{"formula": "Fe3TiO6", "sg": "P1", "xc": "r²SCAN+U", "heat of formation [eV per atom]": -2.14}
{"formula": "cubic CrCo4Al3", "sg": "No. 229", "xc": "PBE", "heat of formation [eV per atom]": -0.39}
{"formula": "rhombohedral potassium hexaiodoplatinate (K2PtI6)", "sg": "No. 148", "xc": "r²SCAN+rVV10", "heat of formation [eV per atom]": -0.87}
{"formula": "monoclinic Mn4Al5Cr3O16", "sg": "No. 3", "xc": "r²SCAN", "heat of formation [eV per atom]": -2.72}
{"formula": "orthorhombic perovskite EuHfO3", "xc": "r²SCAN", "heat of formation [eV per atom]": -3.62}
{"formula": "monoclinic LiBaFeSe3", "sg": "No. 12", "xc": "HSE06", "heat of formation [eV per atom]": -1.31}
{"formula": "monoclinic cesium hydrogen selenate (CsHSeO4)", "sg": "No. 14", "xc": "r²SCAN+rVV10", "heat of formation [eV per atom]": -1.24}
{"formula": "Rb2PbO3", "sg": "Cmc21", "xc": "HSE06", "heat of formation [eV per atom]": -1.15}